DFT results

The reaction O-H* + HfCl4 → O-HfCl3* + HCl on hydroxylated hexagonal La₂O₃(0001) (10.0 OH/nm²) (supercell area 1.20 nm², p_gas = 10 Pa) was studied in transition-state theory on ωB97M-V//r2SCAN+rVV10 (remark: r2SCAN+rVV10 missed its lab check on sticking probabilities; a higher saddle may lie on the way; includes a rearrangement of the surface; other bonds change too; the saddle may be that of another motion; the slab has a lower form; the surface has many forms, and lower ones may exist; with estimated vibrations), where its log10 of the net rate per site in s⁻¹, ignoring competing reactions (150 °C) equals -2.8, its log10 of the net rate per site in s⁻¹, ignoring competing reactions (250 °C) equals 0.2, its log10 of the net rate per site in s⁻¹, ignoring competing reactions (350 °C) equals 2.2 and its log10 of the net rate per site in s⁻¹, ignoring competing reactions (450 °C) equals 3.6.

Within transition-state theory on rev-vdW-DF2//r2SCAN+rVV10, the reaction N-H* + Ru(EtCp)2 → N-Ru(EtCp)* + EtCpH (Ru(EtCp)2 = bis(ethylcyclopentadienyl)ruthenium) at a full inhibitor layer of butylamine (bound by BuNH2 → C4H11N*; 1.7 per nm²) on NH₂/NH-terminated amorphous Si₃N₄ (4.3 NH₂/nm², 4.3 NH/nm²) (supercell area 1.16 nm², p_gas = 10 Pa) (remark: not checked against measurements; an unconfirmed saddle; its edge-sharing tetrahedra may be unusually reactive; one patch of a glass that a learned potential made; the slab has a lower form; with estimated vibrations) is found to have a log10 of the net rate per site in s⁻¹, ignoring competing reactions (150 °C) of -18.5, a log10 of the net rate per site in s⁻¹, ignoring competing reactions (250 °C) of -15.2 and a log10 of the net rate per site in s⁻¹, ignoring competing reactions (350 °C) of -13.0.

Within transition-state theory on rev-vdW-DF2//r2SCAN+rVV10, the reaction O-H* + Ru(dmbd)(CO)3 → O-Ru(CO)3(dmbd·H)* (Ru(dmbd)(CO)3 = tricarbonyl(2,3-dimethylbutadiene)ruthenium) at a full inhibitor layer of (dimethylamino)trimethylsilane (bound by SiMe3(NMe2) + H* → SiC3H9* + C2H7N; 2.8 per nm²), less one molecule per cell, on amorphous SiO₂ with 4.1 OH per 100 Å² of surface (supercell area 1.45 nm², p_gas = 10 Pa) (remark: not checked against measurements; one patch of a glass that a learned potential made; the product can fall back, so it assumes a further step that takes 1 s; the slab has a lower form; with estimated vibrations) is found to have a log10 of the net rate per site in s⁻¹, ignoring competing reactions (150 °C) of -23.9, a log10 of the net rate per site in s⁻¹, ignoring competing reactions (250 °C) of -22.1 and a log10 of the net rate per site in s⁻¹, ignoring competing reactions (350 °C) of -21.2.

The reaction O-[C4H12NSi]* + Hf(NMe2)4 → O-Hf(NMe2)3* + [C4H12NSi]NMe2 (Hf(NMe2)4 = tetrakis(dimethylamido)hafnium) at a full inhibitor layer of bis(dimethylamino)dimethylsilane (bound by SiMe2(NMe2)2 + H* → SiC4H12N* + C2H7N; 1.8 per nm²) on amorphous Al₂O₃ with 7.2 OH per 100 Å² of surface (supercell area 1.11 nm², p_gas = 10 Pa) was studied in transition-state theory on r2SCAN+rVV10 (remark: not checked against measurements; from a constrained structure, not a true saddle; one patch of a glass that a learned potential made; the slab has a lower form; with estimated vibrations), where its log10 of the net rate per site in s⁻¹, ignoring competing reactions (150 °C) equals -24.1, its log10 of the net rate per site in s⁻¹, ignoring competing reactions (250 °C) equals -20.9 and its log10 of the net rate per site in s⁻¹, ignoring competing reactions (350 °C) equals -18.6.